Simulation summary

Calculations on Mo(CO)6 adsorbed on a full inhibitor layer of butyltrihydroxysilane (bound by Si(nBu)(OH)3 + H* → SiC4H11O2* + H2O; 2.8 per nm²) on a-SiO2 slab with 4.1 surface OH per nm² (surface cell area 1.45 nm²) with r²SCAN+rVV10 (remark: not checked against measurements; one patch of a glass that a learned potential made; the slab has a lower form) yield a ΔE_ads for the molecularly adsorbed state (negative = stable) of -0.67 eV.